Calculated properties

r2SCAN predicts that trigonal CsSb(SO4)2 in P-3 has a nuclear quadrupole coupling constant (NQCC) of ¹²¹Sb of 0.44 mm/s.

r2SCAN predicts that Cs2InSbCl6 in Fm-3m has a nuclear quadrupole coupling constant (NQCC) of ¹²¹Sb of 0.00 mm/s.